Simulation summary

We ran RPBE//rev-vdW-DF2 on the reaction Al(N(CH3)2)3* → Al(N(CH3)2)2* + N(CH3)2* on Al-terminated θ-CuAl2(001) precovered with 1.1 iPr-amd per nm² (1.83 nm² cell, iPr-amd: N,N'-diisopropylacetamidinate) and found that its transition-state energy relative to the gas-phase reactant is 0.89 eV and its transition-state destabilisation relative to the clean surface, both energies referenced to the gas (positive = less stable) is 1.37 eV.

We ran r2SCAN with a full core hole on an O atom (of a hydroxyl; neighbours Zn at 2.05 Å (which has 4 O), In at 2.16 Å (6 O), In at 2.57 Å (6 O); H at 0.968 Å; 0.97 Å from the defect) at interstitial H (charge +1; as a hydroxyl; nearest metals Zn at 2.4 Å, In at 2.6 Å, In at 2.7 Å, Ga at 2.9 Å and In at 3.4 Å) in a-InGaZnO4 (low density, 5.53 g/cc) (spectrum broadened by 1 eV, photon energies calibrated using the experimental ZnO peak) (remark: not checked against measurements; a learned potential made the glass; includes a lasting rearrangement of the glass) and found that its σ_peak (O K-edge absorption, 1st of 2 peaks) is 1.35 Mb and its O K-edge absorption cross section at the 2nd of 2 peaks is 0.81 Mb.

When the beryllium interstitial in W2C (P-31m, no. 162) is calculated with PBEsol on r2SCAN geometries (remark: not checked against measurements), the solution energy of Be relative to bulk Be is 1.66 eV.

When initially unpassivated rhodium (111) surface with iodine adsorbed to an areal density of 12.1 atoms/nm² (0.75 nm² slab cell) is calculated with RPBE//r2SCAN+rVV10 (remark: a rebuilt layer, which a real surface needn't reach; r2SCAN+rVV10 missed its lab check on level shifts; r2SCAN+rVV10's magnetism here may be an artefact), the vacuum level relative to the Fermi level is 5.72 eV and the work-function difference, modified minus unmodified surface is 0.73 eV.

When a surface O atom (bonded to H and 2 La, and to Ti of the adsorbate; 0.1 Å above the adsorbate-free surface's top heavy atom) beside the adsorbed product of the step O-H* + Ti(NMe2)4 → O-Ti(NMe2)3* + HNMe2 on hydroxylated hexagonal La2O3(0001), with 10.0 OH per nm² (coverage 0.83 per nm²) is calculated with r2SCAN on r2SCAN+rVV10 geometries (remark: one of several forms of this termination; the surface is metastable, as it has a lower form; the product may have lower forms), the ground-state QTAIM charge of O is -1.32 e.

When an O atom (in C5H7O2; bonded to C, and to Al of the surface; accepting an H bond from O; O-C 1.28 Å, O-surface Al 1.99 Å) of reacted acetylacetone (enol) (split into C5H7O2 (on Al) and H (on O)) on hydroxylated α-Al2O3(1-102) (4.1 terminal OH/nm², 4.1 bridging OH/nm²) (θ = 0.82 nm⁻²) is calculated with PBEsol ΔSCF on r2SCAN+rVV10 geometries (remark: not checked against measurements; other products may be lower), the O 1s binding energy shift relative to O bonded to C in gas-phase acetylacetone is -0.02 eV.

When Mg on a Ni site at the Σ9 (221)[1-10] symmetric tilt grain boundary of CsCl-structured NiAl (segregation site: most compressed Ni, boundary area per solute atom = 0.74 nm²) is calculated with r2SCAN (remark: not checked against measurements), the segregation energy relative to a substitutional site in bulk NiAl (negative = favorable segregation) is -0.63 eV.

When the band of the rock of CH3 bonded to C (the highest in wavenumber of 5 such; one mode per cell) at the reacting site after the step O-HfCl3* + tBuOH → O-HfCl2(OtBu)* + HCl (earlier: HfCl4 binds at O-H and loses Cl as HCl) on alpha-cristobalite SiO2 (101) surface carrying 4.9 × 10¹⁴ single silanols/cm² (1.6 nm² per periodic cell) is calculated with PBEsol (remark: not checked against measurements; the product may have lower forms), the IIR per cell (E ⊥ surface) is 10 km/mol.

We ran PBEsol ΔSCF on r2SCAN+rVV10 geometries on a C atom (in C6H5S; bonded to H and 2 C) of reacted PhSH (split into C6H5S (on Ru) and H (on Ru)) on uncovered (0001) face of ruthenium (θ = 0.99 nm⁻²) (remark: not checked against measurements; other products may be lower) and found that its core-level C 1s binding-energy shift (relative to C bonded to H and 2 C in gaseous PhSH, C-C 1.39 to 1.40 Å, after adding the adsorbate-free surface's work function) is -0.56 eV.

When zinc replacing oxygen in IrO2 (P42/mnm, no. 136) is calculated with optB86b-vdW on r2SCAN geometries (remark: not checked against measurements), the solution energy of Zn relative to bulk Zn and O2 is 4.43 eV.

We ran PBEsol on rescaled r2SCAN geometries on an added chlorine atom in amorphous Ta50Si20N30 (in one cell, at the highest saddle of the easiest endless path, with nearby atoms Ta 2.24, Si 2.40, Ta 2.41, N 2.51, Ta 2.54 Å away, without zero-point energy) (remark: not checked against measurements; for H in metallic glasses such barriers are mostly above the measured ones; a learned potential made the glass) and found that its activation energy of permeability (per atom, from Cl2 gas) is 3.83 eV.

We ran PBEsol on the band of the Hf-Cl stretch of Cl bonded to Hf (one mode per cell) at the reacting site after the step O-H* + O-HfCl3* → (O)2HfCl2* + HCl (earlier: HfCl4 binds at O-H and loses Cl as HCl) on amorphous HfO2 with 6.7 OH per nm² (1.2 nm² cell) (remark: not checked against measurements; one small patch, and a learned potential made the glass; the product may have lower forms; less sure, as it couples to atoms that were held) and found that its IIR per cell (E ⊥ surface) is 14 km/mol.

We ran HSE06 on a complex of gallium replacing zirconium and silicon replacing zirconium in monoclinic ZrO2 (P21/c, no. 14) (ground-state structure at each charge state q) (remark: not checked against measurements) and found that its formation enthalpy change ΔHf of the defect (q = -1, EF = E_VBM) at -1.5% hydrostatic volumetric strain is -41 meV, its formation enthalpy change ΔHf of the defect (q = -1, EF = E_VBM) at +1.5% hydrostatic volumetric strain is 54 meV, its formation energy at -2% (001) biaxial strain relative to the unstrained crystal, charge state -1, Fermi level at the valence band maximum is -565 meV, its formation energy at +2% (001) biaxial strain relative to the unstrained crystal, charge state -1, Fermi level at the valence band maximum is 338 meV, its change in defect formation energy at -1% strain under uniaxial stress along [100], charge state -1, Fermi level at the VBM is -56 meV and its change in defect formation energy at +1% strain under uniaxial stress along [100], charge state -1, Fermi level at the VBM is 61 meV.

We ran PBEsol on HSE06 geometries on Nb on Sn's site next to Zn on Sn's site in rutile SnO2 (P42/mnm) (charge +1, spin 1, about C1 symmetry, nucleus: Sn with 6 O at 2.02 to 2.21 Å, 3.69 Å from the atom with the most spin) (remark: not a gapped ground state in this method; the isotropic part lacks core polarization) and found that its isotropic ¹¹⁹Sn hyperfine coupling constant A_iso is 84.1 MHz and its anisotropic ¹¹⁹Sn hyperfine coupling constant b (A∥ = a + 2b) is 2.30 MHz.

When B on N's site next to interstitial H in h-BN (P63/mmc) (at the measured lattice, charge 0, spin 1/2, about Cs symmetry, nucleus: B with 1 H at 1.24 Å and 3 B at 1.59 to 1.69 Å, part of the defect and with the most spin) is calculated with r2SCAN on HSE06 geometries (remark: in a test radical the isotropic part was over 25% off the all-electron value), the isotropic ¹¹B hyperfine coupling constant is 61.6 MHz and the ¹¹B anisotropic hyperfine constant b (A∥ = a + 2b) is 33.2 MHz.

We ran r2SCAN+rVV10 on wz-GaN:Ca,Zr with 8.33% Ca and 8.33% Zr as percentages of all cation sites ((0001) epitaxial film, 0% biaxial strain, alloy modeled by one Ga40Ca4Zr4N48 SQS, polarization reversal of 48 formula units along the lowest path found without constraints) and found that its V‡ per cation site is 24.48 Å3, its saddle-point c/a ratio is 1.623 and its calculated band gap (at the transition state) is 2.0 eV.

We ran PBEsol on r2SCAN geometries on cobalt replacing nickel in Al3Ni2 (P-3m1, no. 164) (remark: not checked against measurements) and found that its dissolution energy of Co with elemental bulk Co and Ni as reference states is 0.34 eV.

We ran TASK on r2SCAN geometries on β-Ga2O3 (space group C2/m) doped with 1.6×10²¹ cm⁻³ Te (4.17% substitution on the Ga sublattice) (dopants: neutral and periodic, site neighbors: 6 O, lattice: undoped r2SCAN, site symmetry: m, SOC: off) (remark: not checked against measurements; another form is close in energy, and other methods may prefer it) and found that its magnetic moment per dopant atom is 1 μB, its on-site magnetic moment of tellurium is 0.55 μB and its magnetic moment on the ligands of Te is 0.25 μB.

When thermal atomic layer deposition of Pt on Pt(111) from Pt(CH2CHCH2)2 and CH3OH, with Pt(CH2CHCH2)2 dosed first (doses: 10 Pa for 2 s then 100 Pa for 10 s, with 5 s purges) is calculated with a mean-field microkinetic model on RPBE//rev-vdW-DF2 (worse than guessing on published processes) (remark: this model missed its lab check; the precursor already loosens a ligand as it lands; the model has no sink for the precursor's carbon, so any that stays limits growth; unlimited, CVD-like growth from an endless supply of gas, with solid C favoured), the net Pt loading per cycle at T = 200 °C is 0.28 atoms/nm², the net Pt loading per cycle at T = 300 °C is 5.4 atoms/nm² and the net Pt loading per cycle at T = 400 °C is 5.4 atoms/nm².

We ran r2SCAN on Si3Ge (P-4m2) with Ga on 0.521% of the Si sites (1.9×10²⁰ cm⁻³) (ordered alloy, periodic array of neutral dopants, site beside 2 Si and 2 Ge, at the undoped r2SCAN lattice, site symmetry mm2, no spin-orbit coupling) (remark: not checked against measurements; another form is close in energy, and other methods may prefer it) and found that its doped-to-undoped band velocity ratio at the Fermi surface, corrected for supercell band folding is 0.98, its unfolded spectral weight at the Fermi level is 80 %, its site-projected band weight on Ga (Fermi surface) is 2.8 % and its projected weight of the undoped band on the atom to be replaced, at the Fermi surface is 0.3 %.

When tantalum-doped P6₃mc ZnO with 1.39% substitution on the zinc sublattice (5.9×10²⁰ dopant atoms/cm³) (neutral dopants in a periodic supercell, lattice constants fixed at the undoped r2SCAN values, 3m site symmetry, without SOC) is calculated with TASK on r2SCAN geometries (remark: not checked against measurements; another form is close in energy, and other methods may prefer it), the mean energy of the lowest Ta d level in the conduction band above the valence band edge is 4.31 eV, the Ed,min − EV for the lowest Ta d level in the conduction band is 4.09 eV, the upper edge of the lowest Ta d resonance inside the conduction band, referenced to the VBM is 4.85 eV, the occupation of the lowest conduction-band Ta d level is 0.0 % and the localisation on the Ta atom of the lowest Ta d band in the conduction band is 46 %.

When an In atom (bonded to 5 O; 3.95 Å from the defect) at an O vacancy holding two H (charge +2; as one H on metal and a hydroxyl; the missing O was bonded to 3 In; nearest metals In at 2.1 Å, In at 2.1 Å, In at 2.2 Å, In at 3.0 Å and In at 3.5 Å) in amorphous In-Ga-Zn oxide (In:Ga:Zn = 4:1:1) is calculated with r2SCAN (remark: not checked against measurements; a learned potential made the glass; the structure isn't a minimum in HSE06; without the cell's charged background, about 0.2 eV higher per unit of positive charge; with the core hole its sign may differ), the initial-state In 1s core-level binding energy shift relative to the In average in the defect-free film is 0.14 eV and the defect-induced initial-state shift in the In 1s binding energy of the same atom is 0.07 eV.

We ran DD-r2SCAN + one-dimensional multiphonon theory with HSE06 coupling on iron replacing magnesium in MgO (spin-polarized, total moment 4 μB at charge state 0 and 3 μB at charge state -1) (remark: other routes probably dominate; such values missed their lab check badly, and real capture can be far faster) and found that its direct multiphonon electron capture cross-section at 300 K, charge state 0 is 1.8e-19 cm².

We ran transition-state theory on RPBE//r2SCAN+rVV10 on the reaction NH3(g) + CH3* → NH2* + CH4(g) (exchange with a surface group; the molecule's H atom bonds to the surface group's C atom, and the rest of the molecule stays on the surface) at a surface Ga atom on otherwise H-covered Al0.5Ga0.5N(0001) (H on three top atoms in four, a neighbouring Ga bears H, 1.02 nm² cell) (remark: not checked against measurements; one random arrangement of the alloy) and found that its base-10 log of the elementary-step rate constant, in s⁻¹, from the adsorbed initial state at 700 °C is 6.1, its base-10 log of the elementary-step rate constant, in s⁻¹, from the adsorbed initial state at 900 °C is 7.4 and its base-10 log of the elementary-step rate constant, in s⁻¹, from the adsorbed initial state at 1100 °C is 8.2.

When Al on Zn's site near the interface of amorphous Al2O3 on ZnO(11-20) (2.3 Å into the ZnO from interface 1) is calculated with r2SCAN (remark: one site in one model; shallow levels aren't counted), the charge state stable throughout the band gap of ZnO is 1 e.

We ran PBEsol on r2SCAN geometries on osmium diffusion via vacancies in AlMo3 (Pm-3n, no. 223) (substitutional on the Mo site, paired with V_Mo) (remark: not checked against measurements; an upper bound; activation energies built on it missed their lab check) and found that its energy barrier for migration parallel to [100] is 3.47 eV, its upper limit on the migration energy for diffusion in all three dimensions is 3.55 eV and its energy of the highest solute–vacancy exchange transition state above the lowest-energy solute–vacancy pair is 2.43 eV.

When an ordered monolayer of the carboxylic acid C7HF5O2 (R-COOH → RCOO* + H*, R = pentafluorophenyl, H* on a surface anion) on clean wurtzite ZnO(10-10) is calculated with r2SCAN+rVV10 on rev-vdW-DF2 geometries (remark: this kind of calculation missed its lab check), the surface density that minimises the energy per adsorbed molecule (2.39, 2.98 and 3.98 compared) is 2.39 molecules/nm².

We ran r2SCAN+rVV10 on Ge(110):H, one H on each top Ge atom, after substituting Cl for 2.2 H per nm² (1.36 nm² slab cell) (remark: from a provisional projection) and found that its baseline mean ICOHP per surviving Ge–Ge back bond, prior to modification, surface Ge that goes on to bond 1 added Cl is -5.32 eV and its back-bond strength as mean ICOHP after modification, intact Ge–Ge bonds of surface Ge bonded to 1 added Cl is -5.32 eV.

When an As3≡Ga• dangling bond near the HfO2/GaAs(110) interface (1.0 Å into the GaAs from interface 2, the lower (110) face of GaAs against HfO2, total charge 0, reaction: Ga• + NH3 → Ga-NH2 + H) is calculated with HISS (remark: one path at one site in one model; the released atom ends up bonded, not free; not checked against measurements), the activation energy of the reverse reaction is 1.12 eV.

We ran HSE06 on antimony replacing hafnium in ordered Hf0.5Zr0.5O2 (Pc, no. 7) (polar orthorhombic phase, Hf and Zr in alternate (001) planes, charge 0, spin 1/2, about C1 symmetry, nucleus: O with 1 Hf at 2.06 Å and 2 Zr at 2.06 to 2.18 Å, 2.59 Å from the atom with the most spin) (remark: this charge is never the stable one) and found that its smallest-magnitude principal value of the ¹⁷O hyperfine tensor is -27.2 MHz, its principal component of A(¹⁷O) with the second-largest magnitude is -27.2 MHz, its ¹⁷O HFC principal value Aii (greatest in magnitude) is -43.4 MHz and its core-polarization contribution to the ¹⁷O isotropic hyperfine coupling constant is 3.74 MHz.

When a Ga atom (bonded to 4 O; 3.31 Å from the defect) at an O vacancy (charge +2; the missing O was bonded to 3 Zn; nearest metals Zn at 2.1 Å, Zn at 2.7 Å, Zn at 2.7 Å, Ga at 3.2 Å and Zn at 3.3 Å) in amorphous ternary oxide containing gallium and zinc in a mole ratio of 1 to 2 is calculated with r2SCAN (remark: not checked against measurements; a learned potential made the glass; includes a lasting rearrangement of the glass; without the cell's charged background, about 0.2 eV higher per unit of positive charge; with the core hole its sign may differ), the initial-state Ga 1s core-level binding energy shift relative to the Ga average in the defect-free film is -0.10 eV and the defect-induced initial-state shift in the Ga 1s binding energy of the same atom is -0.23 eV.

When iron diffusion via vacancies in TaN (P-6m2, no. 187) (substitutional on the Ta site, paired with V_Ta) is calculated with r2SCAN (remark: this method missed its lab check), the Q at fixed vacancy concentration is 2.69 eV.